DFT results

compound & space group & case & functional & remark & me* [m₀] & measured \\
\hline
Sn3GeSi2N8 & C2 & +1.6% uniaxial strain along [010] & WC & - & 0.19 & - \\
trigonal MgCdZnTe₃ & P3m1, no. 156 & - & PBEsol & - & 0.09 & - \\
trigonal ordered In₀.₅Ga₀.₅S & P3m1, no. 156 & - & PBE+D3(BJ) & - & 0.16 & - \\
monoclinic Cd₅Zn₅S₂Te₈ & Cm, no. 8 & (100) biaxial strain, ε = +1% & LDA & doubtful: the gap is so narrow that the bands may be inverted & 0.07 & - \\
brannerite-type ZnV2O6 & C2/m & -1.2% uniaxial strain along [010] & LDA & doubtful & 2.13 & - \\
tetragonal BaCdAsF & P4/nmm, no. 129 & ε_[001] = +1%, uniaxial & PBEsol & - & 0.25 & - \\
trigonal InGa₃Se₃S & P3m1, no. 156 & - & PBE+D4 & - & 0.12 & - \\
cubic Ca₂AlAsO₆ & Fm3̄m, no. 225 & 6 GPa & PBEsol & - & 0.36 & - \\
trigonal ZrSi₇C₈ & P3m1, no. 156 & - & GLLB-SC & - & 0.45 & - \\
monoclinic K₆Si₂O₇ & P2₁/c, no. 14 & ε_[010] = +1.6%, uniaxial & PBEsol & - & 0.47 & - \\
trigonal InGa₂P₃ & P3m1, no. 156 & (0001) biaxial strain, ε = +1% & PBEsol+D3(BJ) & - & 0.09 & - \\
orthorhombic perovskite barium titanium oxide & - & ε_[010] = +3%, uniaxial & PBEsol & - & 0.79 & unstrained BaTiO3 (phase not stated): electron mass 10 m_e (smallest effective mass, slightly oxygen-deficient) \\